Cleavage along a (111) plane doped with Cu at Al sites in aluminium in Fm-3m (3.63 Cu per nm² or 1 per 4 primitive cells of the plane, neutral cell, cut between atomic planes 2.30 Å apart, with Cu in the crystal before cleaving) was studied in r2SCAN (remark: estimated from the stress that remains), where its expansion perpendicular to the sheet equals -0.08 Å.